| compound | case | method | length of the new Si-Si bond in the product [Å] | length of the new H-Si bond in the product [Å] |
|---|---|---|---|---|
| otherwise Cl-covered Si(001)-2×1 | reaction SiH4(g) → SiH3* + H* (dissociative adsorption) at the two atoms of one dimer (bare Si and bare Si), 2.36 nm² cell | r2SCAN+rVV10 | 2.36 | 1.49 |